Calculations on one Sr atom on free-standing graphene with a single C vacancy whose 3 rim atoms are replaced by N with r2SCAN+rVV10 (remark: this method missed its lab check) yield an E_ads at the most favorable site, referenced to the isolated atom, positive for binding of 4.91 eV, a saddle-point energy for passing through, measured from the free-atom limit of 1.88 eV, an energy of the Sr atom at its global minimum site, bulk Sr as reference of -2.93 eV, an E_f of the penetration transition state (μ_Sr = bulk Sr) of 3.86 eV, a ΔE_min (ref. adatom on pristine sheet) of -3.66 eV and a relative energy of the pass-through transition state (zero: adatom on pristine sheet) of 3.14 eV.